First-principles data

A C atom (bonded to 3 H and Al) of intact adsorbed AlMe on pristine copper (111) substrate (adsorbate coverage of 1.14 per nm²) was studied in RPBE ΔSCF on r²SCAN+rVV10 geometries (remark: not checked against measurements; the hole is probably overscreened in this small cell), where its core-level C 1s binding-energy shift (relative to C bonded to 3 H and Al in gaseous AlMe, after adding the adsorbate-free surface's work function) equals -0.96 eV.

Pca2₁ ZrO2 with 3.12% La on cation sites and 1.56% H on anion sites (unstressed, one Zr31LaO63H SQS, +P to −P along the lowest unconstrained path located, 32 f.u. switched) was studied in r²SCAN+rVV10 (remark: not checked against measurements; its saddle is one of uniform reversal), where its polarisation switching barrier equals 42.4 meV per formula unit.

Within RPBE-D3//r²SCAN+rVV10, GeH4 adsorbed on fluorinated rutile TiO2(110) with 5.2 terminal and 5.2 bridging F per nm² (0.87 intact molecules per nm²) (remark: not checked against measurements; depends on the slab's thickness; the surface is metastable, as it has a lower form; at best metastable, as a reacted form is lower in r2SCAN+rVV10) is found to have an E_ads (negative for stable adsorption) of -0.20 eV.

A surface O atom (bonded to H and 3 Zn; level with the adsorbate-free surface's top heavy atom) beside the adsorbed product of the step N2H4 → NHNH2* + H* (N2H4 dissociates at a bond to H) on bare wurtzite ZnO(10-10) (coverage 0.75 per nm²) was studied in r²SCAN+rVV10 (remark: the product may have lower forms), where its bond distance R(O–H) equals 0.97 angstrom, its shortest O–Zn bond length equals 1.99 angstrom and its longest O-Zn bond distance equals 2.15 angstrom.

Within rev-vdW-DF2, MoCp(NO) adsorbed on Mo(111) (remark: some starts fell apart, so it may be short-lived) is found to have a shortest bond from adsorbate Mo to surface Mo of 2.45 angstrom, a d_min(C–Mo), adsorbate C to surface Mo of 2.34 angstrom, a d_min(N–Mo), adsorbate N to surface Mo of 2.05 angstrom, a d_min(O–Mo), adsorbate O to surface Mo of 2.17 angstrom, a maximum C–C bond distance in the adsorbate of 1.44 angstrom and a maximum Mo–C bond distance in the adsorbate of 2.65 angstrom.

Within harmonic transition-state theory on rev-vdW-DF2, Ni(iPr-amd)2* → Ni(CH3CH(CH2)NC(CH3)NCH(CH3)CH3)(iPr-amd)* + H* on Al/Ni-terminated NiAl(110) precovered with 3.0 C2H5 per nm² (1.64 nm² cell, iPr-amd: N,N'-diisopropylacetamidinate) (remark: this method missed its lab check on clean surfaces' barriers; the surface itself rearranges; may be too fast, as any rise to the separated fragments isn't counted) is found to have a log10(k_f/s⁻¹) at 200 °C of -2.0, a log10(k_f/s⁻¹) at 300 °C of 0.6 and a log10(k_f/s⁻¹) at 400 °C of 2.4.

Tm-substituted m-phase ZrO2 (P21/c) with a Tm cation fraction of 6.25% and a compensating O-vacancy fraction of 1.56% (σ = 0, single SQS configuration, Zr30Tm2O63) was studied in DFT (LDA), where its orientationally averaged static dielectric constant, clamped cell equals 19.1, its minimum principal value of the static relative permittivity tensor at fixed strain equals 15.8, its intermediate principal static dielectric constant (strain-clamped) equals 19.9 and its largest principal static relative permittivity ε^S equals 21.5.

An O atom (bonded to 2 In and 1 Ga; 3.32 Å from the defect) at an O vacancy holding one H (charge +1; as H on metal; the missing O was bonded to 3 In and 1 Ga; nearest metals In at 2.1 Å, In at 2.1 Å, Ga at 2.4 Å, In at 2.6 Å and In at 3.6 Å) in In-Ga-O in the amorphous phase (In:Ga at. ratio 3:1) was studied in DFT (r2SCAN) (remark: not checked against measurements; a learned potential made the glass; without the cell's charged background, about 0.2 eV higher per unit of positive charge; with the core hole its sign may differ), where its O 1s binding energy shift in the initial-state approximation, relative to the O mean in the pristine film equals -0.11 eV and its initial-state O 1s core-level shift (CLS) from the same atom's binding energy in the pristine structure equals 0.04 eV.

Within optB88-vdW//rev-vdW-DF2, TiCpCl3 adsorbed on Al-terminated γ-TiAl(110) precovered with 6.6 H per nm² (simulation cell of 1.37 nm² in the surface plane) (remark: the same calculation in rev-vdW-DF2 missed its lab check on clean surfaces; the layer rearranges into a lower form than its reference) is found to have an adsorption energy (negative values indicate binding) of -1.94 eV.

An O atom (bonded to 1 In, 2 Ga and 1 Zn; 2.67 Å from the defect) at an O vacancy with one H 2.9 Å away (charge -1; as H on metal; the missing O was bonded to 2 In, 1 Ga and 1 Zn; the metals nearest to the vacant site are Ga at 1.4 Å, In at 2.0 Å, In at 2.2 Å, Zn at 2.4 Å and Ga at 3.2 Å) in amorphous In-Ga-Zn oxide (In:Ga:Zn = 3:1:1) was studied in LAK on r²SCAN geometries (remark: such values missed their lab check; a learned potential made the glass; the structure isn't a minimum in HSE06; it may ionize in a larger cell; metals trap two of the electrons, and in HSE06 such forms are almost never as stable as charge +1; the sign means little, as η is near 1), where its ¹⁷O QCC (C_Q) equals -2.80 MHz.

Within RPBE, an In dangling bond with two As and one O back bonds near the interface between HfO2 and In-terminated InAs(001) (0.3 Å into the InAs from interface 1, the upper cation-terminated (001) face of InAs against HfO2, total charge 0, reaction: In• + HCl → In-Cl + H) (remark: one path at one site in one model; the released atom ends up bonded, not free; not checked against measurements) is found to have a ΔE_TS vs. DB⁰ + HCl(g) of 1.80 eV.

Within a collision-limit estimate on ωB97M-V//PBE0-D3(BJ), the gas-phase reaction VCl3(NMe2) → VCl3 + NMe2 (remark: not checked against measurements; unsure, as CCSD(T) disagrees) is found to have a log10 of an upper bound on the high-pressure rate constant in s⁻¹ at 300 °C of -2.8 and a log10 of an upper bound on the high-pressure rate constant in s⁻¹ at 400 °C of 0.5.

a freestanding (-111)-oriented monoclinic ZrO2 (P21/c) thin film with a thickness of 6 cation layers (clean surfaces, 2 In substituting for Zr and 1 O vacancy per 44 Å² cell, dopants in the subsurface (second) cation layer) was studied in PBEsol on r²SCAN+rVV10 geometries (remark: the same calculation in r2SCAN+rVV10 missed its lab check; includes a move of the O vacancy to the surface), where its segregation energy of In from the film's middle, negative if favorable equals -0.277 eV per In.

Within RPBE on r²SCAN geometries, the recoil ejection of HfBr from the surface of amorphous HfO2 with 6.7 OH per nm², then modified (OH replaced by Br: 1.7 per nm²) (kick along the outward normal to the group HfBr as a whole, which has 5 Hf-O bonds to the surface and whose Hf lies 2.58 Å below the highest atom, 1.19 nm² cell at 0 K) (remark: not checked against measurements; a learned potential made the glass) is found to have a rigid separation energy of neutral HfBr from the surface (no atoms relaxed) of 18.00 eV.

Within DFT (r2SCAN), an ordered alloy formed by replacing 1 out of every 8 Ga atoms with Cd in GaAs [F-43m] (Ga7CdAs8 (F-43m), uncharged cell, pure shear stress on (111) along [11-2], other stresses zero) is found to have a d(Ga–As) of the most stretched bond at shear strain γ = 17.5% of 2.518 angstrom, a d(Ga–As) of the most stretched bond at shear strain γ = 21% of 2.529 angstrom, a d(Ga–As) of the most stretched bond at shear strain γ = 24.5% of 2.541 angstrom, a d(Ga–As) of the most stretched bond at shear strain γ = 28% of 2.555 angstrom, a d(Ga–As) of the most stretched bond at shear strain γ = 31.5% of 2.572 angstrom and a d(Ga–As) of the most stretched bond at shear strain γ = 35% of 2.592 angstrom.

A substitutional Bi impurity at the Mg site (Bi_Mg) in MgZnO2 [Pmc2_1] (alloy with an ordered atomic arrangement) was studied in DFT (r2SCAN), where its Bader charge on Bi for defect charge state q = +1 equals 1.83 e.

Within r²SCAN-D4/SMD//B3LYP-D4, the aqueous oxidation of the Ge-Si bond of Ge(SiH3)(OH)2-SiH3 (a cluster model of SiGe) by H2O2 (6 further explicit waters, etchant at 1 mol/L, multistep oxidation) (remark: this method missed its lab check; the change with temperature is unreliable; ωB97M-V's barriers for Ge and SiGe are far above those from measured etch rates) is found to have a log10 of the reaction rate per bond in 1/s from the Eyring equation at 80 °C with 1 M etchant of 1.5.

One Ne atom in vitreous Al2SiO5 (at one cell's bottleneck, in a ring of 3 Al, 3 Si and 6 O atoms, centred 1.65 Å from the nearest atom of the undisturbed glass, closest contact Ne to O 2.29 Å) was studied in rev-vdW-DF2 on r²SCAN+rVV10 geometries (remark: not checked against measurements; a learned potential made the glass; bonds of the glass change), where its E_a for permeation (highest transition state on the easiest route through the glass vs. the free gas) equals 1.28 eV and its activation energy for diffusion, from the most stable site to the top of the easiest path through the glass equals 1.38 eV.

The Si–C complex (Si_Ga–C_O) in beta-Ga2O3 [C2/m] (charge 0, at a 3-fold site of O and a 4-fold site of Ga, C1 symmetry, atom: the defect's Si, with 3 O and 1 C as neighbours) was studied in DFT (r2SCAN), where its highest local vibrational mode (LVM) frequency with only this atom allowed to move equals 636 cm^-1, its second-highest vibrational wavenumber from the single-atom partial Hessian (all other atoms frozen) equals 585 cm^-1 and its lowest principal Einstein frequency of the atom with the rest of the lattice held fixed equals 570 cm^-1.

Within r²SCAN+rVV10, a freestanding (-111)-oriented monoclinic ZrO2 (P21/c) thin film with a thickness of 6 cation layers (bare film, 1 Zr replaced by La and 1 O replaced by F per 44 Å², dopants one cation layer below the surface) (remark: not checked against measurements) is found to have an average change in bond vectors upon doping, cation layer 1 counted from the surface near the dopants of 0.10 angstrom, an average change in bond vectors upon doping, cation layer 2 counted from the surface near the dopants of 0.25 angstrom, an average change in bond vectors upon doping, cation layer 3 counted from the surface near the dopants of 0.10 angstrom, an average change in bond vectors upon doping, cation layer 4 counted from the surface near the dopants of 0.03 angstrom, an average change in bond vectors upon doping, cation layer 5 counted from the surface near the dopants of 0.01 angstrom and an average change in bond vectors upon doping, cation layer 6 counted from the surface near the dopants of 0.01 angstrom.

A substitutional Ba impurity at the Al site (Ba_Al) in GaAl3P4 [P-43m] (alloy with an ordered atomic arrangement) was studied in DD-RSH-CAM (remark: a lower state may be missing; a further charge may be stable; this method missed its lab check), where its highest stable charge q equals 2 e and its lowest thermodynamically stable charge state equals -1 e.

An In atom (bonded to 6 O at 2.09 to 2.57 Å) in amorphous phase of In-Ga-Zn-O with 3:2:1 cation stoichiometry (quenched, defect-free, sample ID 8) was studied in DFT (r2SCAN) (remark: such values missed their lab check, which had only other elements; a learned potential made the glass), where its nuclear quadrupole interaction constant C_Q(¹¹⁵In) equals -198 MHz and its η_Q equals 0.60.

Within HSE06+D3(BJ), O_i near the a-SiO2/1L-MoS2 interface (0.1 Å into the monolayer MoS2 from interface 1, bonded to 1 S at charge 0, bonded to 1 S at charge -2, Fermi level at the VBM of monolayer MoS2, against O2 molecules) (remark: one site in one model; a charge may be bound only by the small cell; not checked against measurements) is found to have a formation energy of the defect with charge q = -1 of 1.47 eV.

Beryllium interstitial at an a-type edge dislocation threading along [0001] in AlN [P6_3mc] (Burgers vector 1/3⟨11-20⟩, line along [0001], glide plane (1-100), core structure: 4 ring, one defect per 10.0 Å of line) was studied in HSE06 on r²SCAN geometries (remark: the same calculation in r2SCAN missed its lab check in Si; the clean core has a lower form, which was corrected for), where its segregation energy to the dislocation with E_F at VBM + 0.5 eV, sign chosen so that positive means attraction equals 2.47 eV and its segregation energy to the dislocation with E_F at VBM + 3.72 eV, sign chosen so that positive means attraction equals 6.33 eV.

The Cl–Be complex (Cl_C–Be_Si) in 4H-SiC [P6_3mc] (4H polytype, charge 0, spin 1/2, on the hexagonal site of C and the quasi-cubic site of Si, about C1 symmetry, nucleus: C with 4 Si at 1.86 to 1.90 Å, 4.38 Å from the atom with the most spin) was studied in hybrid DFT (HSE06), where its isotropic ¹³C hyperfine coupling constant equals 26.9 MHz, its dipolar ¹³C hyperfine coupling constant T (A∥ = a_iso + 2T) equals 0.99 MHz, its spin density integrated over the atom's Voronoi cell equals 0.013 electrons, its PAW-sphere s spin population of the atom equals 0.004 electrons and its integrated p spin density inside the atomic PAW sphere equals 0.005 electrons.

Within rev-vdW-DF2, the reaction BN(C(CH3)(NCH3))(CH3)* → Me-amd* + B* on Co(0001) (Me-amd: N,N'-dimethylacetamidinate) (remark: not checked against measurements) is found to have a reaction energy with each species adsorbed separately of 1.15 eV.

Within HSE06 on r²SCAN geometries, a Ga atom (bonded to 4 O; 3.88 Å from the defect) at an O vacancy holding one H (charge +1; as H on metal; the missing O was bonded to 1 In and 2 Ga; nearest metals Ga at 1.8 Å, In at 2.3 Å, Ga at 3.0 Å, Ga at 3.6 Å and Ga at 3.7 Å) in In-Ga-O in the amorphous phase (In:Ga at. ratio 1:5) (remark: such values missed their lab check; a learned potential made the glass; includes a lasting rearrangement of the glass; the sign means little, as η is near 1) is found to have a ⁷¹Ga QCC (C_Q) of 18.1 MHz.

A substitutional H impurity at the Se site (H_Se) in rhombohedral Bi2Se3 (Wyckoff position 6c, coordinated by 3 Bi at an average distance of 2.85 Å) was studied in DD-RSH-CAM (remark: this method missed its lab check), where its highest stable charge q equals 1 e and its lowest thermodynamically stable charge state equals 0.00 e.

In2O3 (Ia-3) with Nb on 1.56% of the In sites (4.8×10²⁰ cm⁻³) (periodic array of neutral dopants, site beside 6 O, at the undoped r2SCAN lattice, site symmetry 2, no spin-orbit coupling) was studied in TASK on r²SCAN geometries (remark: not checked against measurements), where its centroid of the lowest Nb d-derived conduction-band level above the VBM equals 3.96 eV, its bottom of the lowest Nb d level in the conduction band, above the valence band edge equals 3.84 eV, its upper band edge of the lowest Nb d-like conduction-band state above the valence band maximum equals 4.13 eV, its occupation of the lowest Nb d level in the conduction band equals 1 % and its Nb weight of the lowest Nb d level in the conduction band equals 58 %.

An O atom (neighbours Ga at 1.87 Å (which has 4 O), Zn at 1.89 Å (3 O), Zn at 2.06 Å (4 O), Zn at 2.12 Å (4 O); 3.26 Å from the defect) at an O vacancy (charge +2; the missing O was bonded to 2 Ga and 2 Zn; nearest metals Zn at 1.8 Å, Zn at 2.5 Å, Ga at 2.5 Å, Ga at 2.6 Å and Zn at 3.5 Å) in amorphous InGaZnO4 of low density (5.24 g/cm³) (1 eV broadening, energy scale calibrated to ZnO's measured peak) was studied in LAK with a full core hole on r²SCAN geometries (remark: such values missed their lab check; a learned potential made the glass; includes a lasting rearrangement of the glass), where its oxygen K-edge photoabsorption onset (defined by σ reaching 0.25 Mb) equals 531.94 eV, its center of mass of the O K-edge XAS spectrum between 528 and 548 eV equals 538.87 eV, its photon energy of the 1st of 5 absorption maxima at the oxygen K edge equals 534.5 eV, its E_peak (O K-edge XAS, 2nd of 5 peaks) equals 537.5 eV, its photon energy at the 3rd of 5 O K-edge absorption maxima equals 539.8 eV and its oxygen K-edge absorption peak energy (4th of 5 peaks) equals 541.9 eV.

An O atom (bonded to 1 In, 2 Ga and 1 Zn; 3.09 Å from the defect) at interstitial H (charge -1; as H on metal; nearest metals Ga at 1.7 Å, Zn at 2.2 Å, In at 2.2 Å, Zn at 2.8 Å and In at 3.1 Å) in amorphous phase of In-Ga-Zn-O with 1:1:2 cation stoichiometry was studied in DFT (r2SCAN) (remark: not checked against measurements; a learned potential made the glass; usually not the lowest form at this charge; without the cell's charged background, about 0.2 eV higher per unit of positive charge; with the core hole its sign may differ), where its O 1s binding energy shift in the initial-state approximation, relative to the O mean in the pristine film equals 0.17 eV and its initial-state O 1s core-level shift (CLS) from the same atom's binding energy in the pristine structure equals -0.08 eV.

the Hf(C2H3NO2)(OH)4²⁻ ion in water solution (distorted octahedral, singlet, ligand bound by 1 O on N and 1 carbonyl O; ligand, in any protonation state: acetohydroxamate) was studied in B3LYP-D4/C-PCM with no outer waters, where its bond length from Hf to the ligand's O on N equals 2.122 Å, its Hf–O (ligand carbonyl) bond distance equals 2.194 angstrom, its shortest Hf–O(hydroxo) bond distance equals 2.076 angstrom and its max. hafnium–hydroxide bond length r(Hf–OH) equals 2.112 angstrom.